Calculated properties

- AlAs, H-vacancy pair (H_i–V_As), charge +2, atom: As with 4 Al at 2.40 to 2.50 Å, 4.0 Å from the defect: PBEsol ΔSCF on r2SCAN geometries (remark: such values missed their lab check; one k-point can split like atoms by about 0.3 eV) As 3d binding energy shift with respect to the pristine bulk 0.73 eV
- As-terminated GaAs(001)/Al2O3 heterostructure, As atom (bonded to 1 As at 2.48 Å, 2 Ga at 2.49 to 2.52 Å and 1 Al at 2.77 Å; 0.0 Å from the defect's centre; 1.0 Å into the GaAs from the interface) at an As dangling bond (backed by two Ga and one Al) (charge +1; 1.0 Å into the GaAs from the interface) in a stack: PBEsol ΔSCF on HSE06 geometries (remark: atoms' shifts narrowly missed their lab check; one small model of the interface) EB(As 3d, with defect) − EB(As 3d, same atom without defect) 0.40 eV, initial-state component of the As 3d CLS vs. the same atom in the defect-free cell 0.68 eV, final-state (screening) contribution to the As 3d binding energy shift relative to the same atom in the defect-free structure -0.28 eV